Q: What does hybrid DFT (HSE06) give for Ba4O3 (P-43m)?
A: The formation energy from the elements is -2.12 eV per atom.